First-principles data

formula, system, theory, remark, result
(2×1)-O/W(110) with 1/2 ML of O at 3-fold sites, "inhibitor layer of butanethiol (bound by BuSH → C4H9S* + ½ H2), 1.70 nm² cell", RPBE//r2SCAN+rVV10, r2SCAN+rVV10 missed its lab check on layers' densities and losses, "saturation density of molecules, until sites are exhausted or further molecules bind over 1.3 eV more weakly than the first 4.7 molecules per nm²"
bare Cu(100) surface, "bis(ethylcyclopentadienyl)ruthenium adsorbed on a full inhibitor layer of (dimethylamino)trimethylsilane (bound by SiMe3(NMe2) → SiC5H14N* + ½ H2; 2.0 per nm²), 1.01 nm² cell, gas at 10 Pa", transition-state theory on optB88-vdW//r2SCAN+rVV10, not checked against measurements; crowded by its periodic images; with estimated vibrations, "log10 of the fractional coverage of physisorbed or chemisorbed intact molecules in equilibrium with the gas at 250 °C, not counting reactions -5.1"